Calculated properties

Crystal & Symmetry & Case & Method & Result \\
\hline
CuBe2GaSe4 & I-42m & holes & HSE06 + spin-orbit coupling & S at carrier concentration 1e+18 cm⁻³ and T = 900 K 686 μV K⁻¹; S at carrier concentration 1e+19 cm⁻³ and T = 900 K 488 μV K⁻¹; S at carrier concentration 1e+20 cm⁻³ and T = 900 K 299 μV K⁻¹; S at carrier concentration 1e+21 cm⁻³ and T = 900 K 146 μV K⁻¹ \\
defect chalcopyrite cadmium thioaluminate & - & - & DFT (r2SCAN) & d$_{NN}$(Al–S) 2.26 Å; d$_{NN}$(Cd–S) 2.55 Å \\